## strontium zinc arsenide (SrZn2As2) in P-3m1, no. 164, Si incorporated on the As sublattice, 1 in 12
PET-MAD-S 1.6+D3(BJ) (machine-learned potential) results
substitution energy: 1.91 eV

## NbMoSSe3 in P3m1, I substituting for Se (site 1 of 3), 1 in 12
revTPSS results
remark: doubtful: it includes the strain energy of another functional's geometry
substitution energy: 0.88 eV

## intermetallic Sc6CdIn in P-6m2, no. 187, Zr incorporated on the Sc sublattice (site 2 of 2), 1 in 18
PBEsol results
substitution energy: 0.19 eV

## NbWS2Se2 in P3m1, no. 156, In incorporated on the Nb sublattice, 1 in 4
PET-OMat-S (machine-learned potential) results
remark: doubtful: it includes the strain energy of another functional's geometry
substitution energy: 3.46 eV

## V2Si3C5 in P3m1, no. 156, Sb incorporated on the Si sublattice (site 2 of 3), 1 in 12
PBE results
substitution energy: 3.15 eV

## Pb3S2Se in P-3m1, no. 164, As incorporated on the S sublattice, 1 in 8
optB88-vdW results
remark: doubtful
substitution energy: 1.97 eV

## Ge2Sc2Te5 in P-3m1, Mg substituting for Sc, 1 in 8
LDA results
remark: doubtful: it includes the strain energy of another functional's geometry
substitution energy: 1.91 eV

## C15 CaAl2 in Fd-3m, Pb substituting for Al, 1 in 32
LDA results
substitution energy: 0.11 eV

## intermetallic LaAgAl3 in I4mm, no. 107, Sn incorporated on the Al sublattice (5-fold site), 1 in 27
PBE results
remark: doubtful
substitution energy: 0.14 eV

## iron thioindate (FeIn2S4) in I41/amd, no. 141, Se incorporated on the S sublattice, 1 in 16
PBEsol results
substitution energy: 0.31 eV

## ZnAl2SiO6 in P-3m1, Nb substituting for Si, 1 in 4
LDA results
remark: doubtful: it includes the strain energy of another functional's geometry
substitution energy: 0.34 eV

## Ge7Si9 in P3m1, no. 156, Al incorporated on the Si sublattice (site 4 of 9), 1 in 27
SevenNet-0 (machine-learned potential) results
substitution energy: 0.22 eV

## Ga2NbSbO8 in Cm, no. 8, Si incorporated on the Ga sublattice (site 2 of 2), 1 in 8
PET-OMat-S (machine-learned potential) results
substitution energy: -1.76 eV

## YPd3N2I2 in Cc, Br substituting for I (3-fold site), 1 in 8
r2SCAN+rVV10 results
remark: doubtful: it includes the strain energy of another functional's geometry
substitution energy: -0.29 eV

## gallium aluminum nitride (GaAl3N4) in P-42m, no. 111, Pb incorporated on the Ga sublattice, under -3% of biaxial strain in the (001) plane, 1 in 4
PET-OMat-S (machine-learned potential) results
substitution energy: 4.53 eV

## zincblende silicon carbide, In incorporated on the Si sublattice, 1 in 27
PBEsol+D3 results
remark: doubtful: it includes the strain energy of another functional's geometry
substitution energy: 4.41 eV